Calculated properties

HSE06 run on elemental silicon (Si), Ga–vacancy complex (Ga_Si–V_Si), charge 0, spin 1/2, about Cs symmetry, nucleus: Si with 4 Si at 2.35 to 2.36 Å, 3.83 Å from the atom with the most spin, mean of 2 alike (remark: the isotropic part lacks core polarization) finished: isotropic ²⁹Si hyperfine coupling a = -27.4 MHz, axial ²⁹Si hyperfine coupling b (A∥ = a + 2b) = -4.76 MHz